crystal & system & functional & minimum C-W distance from the solute [Å] & net Bader charge of the C solute [e] & C solute Voronoi volume [Å3] \\
\hline
C at the Σ5 symmetric tilt grain boundary with [001] tilt axis and (210) GB plane in bcc W & most stable site, solute coverage of 1 atom per 0.90 nm² & DFT (r2SCAN) & 2.11 & -1.72 & 10.1 \\